formula; symmetry; case; method; remark; result
InAl2N3; R3; neutral Al vacancy (site 2 of 2), 24-atom cell; TASK; -; "net spin magnetisation per cell 3 μB; largest on-site spin moment 0.605 μB"
zirconium(IV) iodide (ZrI4); #15; neutral zirconium vacancy, calculated in a cell of 40 atoms; rVV10; -; "computed largest gap near EF 0.823 eV; computed electronic gap between occupied and empty levels 0.823 eV"
Ta5MoN6; #174; neutral tantalum vacancy (site 1 of 4), 36-site supercell, all Δμ = 0 relative to the elemental phases; r2SCAN+D3(BJ); -; formation energy E_f 3.37 eV
PdAuIn2; #225; (110) face, 7.0 Å thick film; TM; -; work function φ 4.47 eV
Pt4Pd5Ge4; #87; (101) face, 7.4 Å thick film; HISS; -; computed energy band gap 0.00 eV
TiNb; #123; -; PET-OMAD-S (machine-learned potential); doubtful: it relaxed to a cell whose proportions differ from the given one's by over 8%; formation enthalpy 0.07 eV atom⁻¹
Hf2Sn2S7Se; #6; neutral selenium on the tin site (next to 6 S), calculated in a cell of 24 atoms; r2SCAN+D3(BJ); -; "average displacement of first-nearest-neighbor atoms away from the defect site -0.044 angstrom; max. displacement of host atoms 0.110 angstrom"
V2AlGa2; #1; -; GGA-PBEsol; -; "density of states within about 0.4 eV of the Fermi energy 0.510 states/eV per atom; excess enthalpy over a mechanical mixture of C2/m V2Al3 and C2/m V2Ga3 -4.995 meV per atom"
CaPdCuGa2; I-4m2; (100) surface, 6.4 Å film; HISS; -; computed energy band gap 0.00 eV
Al5BN3As3; #156; selenium substituting for arsenic (site 3 of 3), substitution level 1/12; DFT-LDA; -; density of states within about 0.4 eV of the Fermi energy 0.126 states/eV per atom
SrCa4O5; #12; phosphorus substituting for oxygen (next to 4 Ca and 2 Sr), substitution level 1/15; SCAN+rVV10; -; "net spin magnetisation per cell 1 μB; largest on-site spin moment 0.345 μB"
Ru2CoNiAl4; #139; -; rev-vdW-DF2; doubtful: it includes the strain energy of another functional's geometry; formation enthalpy -0.64 eV atom⁻¹